Computed values

| compound | space group | system | theory | remark | result |
|---|---|---|---|---|---|
| Ga3AlP4 | P-43m | interstitial B, an ordered alloy, with the pure elements as reservoirs | HSE06 hybrid DFT | a lower state may be missing; not checked against measurements | energy of defect formation with the Fermi level at the gap centre 4.08 eV; most stable charge state with the Fermi level at midgap 1 e; energy of formation for net charge +3 with the electron chemical potential at the VBM 2.53 eV; energy of formation for net charge +1 with the electron chemical potential at the VBM 2.94 eV; energy of formation for net charge -1 with the electron chemical potential at the VBM 6.07 eV |
| the reaction NH2* + O* → NH* + OH* on Rh(100) | - | - | rev-vdW-DF2 | not checked against measurements | ΔE of reaction with adsorbates at infinite separation -0.20 eV |
| strontium and germanium co-doped GaN, hexagonal BN-like polymorph with planarity enforced, 12.5% and 12.5% of cation sites respectively | - | stress-free, one quasi-random Ga36Sr6Ge6N48 cell | r2SCAN+rVV10 | - | volume/cation 24.29 Å³; lattice parameter ratio c/a 1.393 |
| gaseous TeCl(NiPr2)⁻ | - | doublet, anion of: chloro(diisopropylamido)tellurium | ωB97X-D3(BJ) | - | distance between Te and Cl 2.823 Å; distance between Te and N 2.060 Å; bond angle ∠(Cl–Te–N) 178 ° |
| otherwise clean GaSb(110) | - | reaction Al(CH3)2* → AlCH3* + CH3* (decomposition of an adsorbed fragment; the group's CH3 moves to a surface Ga atom that is bonded to its site, and its Al atom bonds to a surface Ga atom that is bonded to its site) at two bonded surface atoms (Ga-CH3 and Sb-Al(CH3)2), 1.58 nm² cell | RPBE//r2SCAN+rVV10 | not checked against measurements; the surface rearranged as it relaxed | reaction energy ΔE 0.32 eV; reaction energy into the product at the optimal site identified 0.29 eV |
| Al(C2H5)3* + CuCl* → Al(C2H5)3Cl* + Cu* over Al/Cu-terminated η2-CuAl(001), axes labelled so that b < c < a | - | - | rev-vdW-DF2 | this method missed its lab check; only an estimate, as no saddle converged | activation energy relative to the separately adsorbed reactants 0.77 eV |
| H_i in a-In-Hf-Zn-O (In:Hf:Zn = 3:1:2) | - | 145-atom sample no. 1 | HSE06 (relaxed in HSE06) + transition-state theory with r2SCAN prefactors | a learned potential made the glass; the activation energy is too high, to judge by measurements on In-Ga-Zn oxides | log10 diffusion coefficient (cm²/s) of the defect with charge +1 at T = 100 °C -17.2; log10 diffusion coefficient (cm²/s) of the defect with charge +1 at T = 200 °C -14.0; log10 diffusion coefficient (cm²/s) of the defect with charge +1 at T = 300 °C -11.9; log10 diffusion coefficient (cm²/s) of the defect with charge +1 at T = 400 °C -10.4 |
| the transition state of the gas-phase ligand exchange WH(O)F3 + AlH3 → WH2(O)F2 + AlH2F | - | singlet path | ωB97X-V | - | interatomic distance R(W-F) of the cleaving bond 1.90 Å; bond order (Mayer) of the W–F bond undergoing cleavage 0.92; interatomic distance R(Al-H) of the cleaving bond 2.73 Å; bond order (Mayer) of the Al–H bond undergoing cleavage 0.03; length of the developing tungsten–hydrogen bond 1.71 Å; forming-bond W-H Mayer BO 0.92 |